formula & space group & case & experiment & theory & remark & calculated band gap [eV] \\
\hline
tetragonal YAgS₂ & P4̄2₁m & (001) surface, 12.2 Å slab & - & HSE & - & 2.75 \\
orthorhombic ScAgHfSe₄ & Imma & - & - & GGA-PBEsol & doubtful: the gap is so narrow that the bands may be crossed or inverted & 0.11 \\
monoclinic Nb₂O₂F₃ & C2/c & (001) surface, 13.4 Å slab & - & HSE & - & 0.00 \\
YPd7Si2 & I4/mmm & - & - & r²SCAN & - & 0.00 \\
monoclinic Y₂Ni₂Cu₃ & C2/m & (100) surface, 4.4 Å slab & - & HISS & - & 0.00 \\
Sr4AuGa & P4/mmm & (110) surface, 10.9 Å film & - & r²SCAN & - & 0.00 \\
hexagonal Ta₂CN & P6̄m2 & (112̄0) surface, 4.5 Å slab & - & r2SCAN+SOC & - & 0.00 \\
tetragonal SrZrO₃ & - & - & - & HSE & - & 5.23 \\
orthorhombic LiSnBr₃ & Cmc2₁ & 2D form, 2 ML & - & HSE12 & - & 3.85 \\
triclinic BaSr₂CrF₈ & P1̄ & (110) surface, 10.6 Å slab & - & GGA-PBEsol & - & 2.01 \\
hexagonal Pt₂Pd₇ & P6̄2m & - & - & HSE & - & 0.00 \\
MnCu₂Al Heusler alloy & Fm3̄m & - & band gap 0 eV (Heusler, metallic, no gap) & HSE & - & 0.00 \\